PBEsol run on Ta (space group Im-3m), Al on Ta's site at the 1/2⟨111⟩ edge dislocation, Burgers vector 1/2⟨111⟩, line along ⟨112⟩, glide plane (110), one defect per 8.0 Å of line finished: distance from Al to its nearest atom (in the bulk) = 2.86 Å, Löwdin charge of Al (in the bulk) = -0.57 e